Computed values

tetragonal Al5Cu2Ni3 (P4/mmm, no. 123), +3% uniaxial strain along [110] | PBEsol | volume 12.4 Å³/atom
stannite-type SnZnCu2Se4 | PET-MAD-S 1.6 (machine-learned potential) | lowest optical phonon at the zone centre (negative if imaginary) 61.23 cm⁻¹
B2 RuHf (Pm-3m) | LDA | density of states within about 0.2 eV of the Fermi level 0.243 states/eV per atom | mean Fermi velocity 7.249 10⁵ m/s | shear modulus (Hill average) 104.3 GPa | Young's modulus (Hill average) 271.4 GPa | elastic constant C11 414.2 GPa | elastic constant C12 134.2 GPa
SrMgS2 (R-3m) | PBE | mean electron effective mass 0.43 m_e